Computed values

We ran PBEsol on the (11-20) AuSbTe2 surface (R3m) (8.3 Å thick) and found that its density of states within about 0.2 eV of the Fermi level is 0.589 states/eV per atom.

We ran LDA on a 2D slab of AlNbTe4 (P2/m) (2L) (remark: doubtful) and found that its density of states within about 0.2 eV of the Fermi level is 0.356 states/eV per atom.

We ran PBE on the (100) NbSe8Ta surface (P422) (11.8 Å thick) and found that its density of states within about 0.2 eV of the Fermi level is 0.405 states/eV per atom.

We ran RPBE on the (0001) surface of Cu2HfP2 (P-3m1) (18.2 Å film) and found that its density of states within about 0.2 eV of the Fermi level is 0.144 states/eV per atom.